Simulation summary

| crystal | case | method | remark | result |
|---|---|---|---|---|
| substitutional Ni on Ti sites at the (011) twin boundary of C54-TiSi₂ | most stable site, one solute atom per 1.13 nm², with a the shortest axis and c the longest | DFT (r2SCAN) | - | minimum Ni-Si distance from the solute 2.48 Å; minimum Ni-Ti distance from the solute 3.14 Å; Bader charge on the Ni solute atom -0.08 e; Voronoi cell volume of the Ni solute 15.2 Å^3 |
| Br + Nb system (two neutral atoms in free space) | collision treated classically, repulsive wall only, lowest state found, as a function of relative translational energy | scalar-relativistic CCSD(T) | not checked against measurements; less sure, as one determinant describes the pair poorly | MTCS at 100 eV 4.78 Å²; MTCS at 300 eV 2.96 Å²; MTCS at 1000 eV 1.55 Å²; MTCS at 3000 eV 0.822 Å² |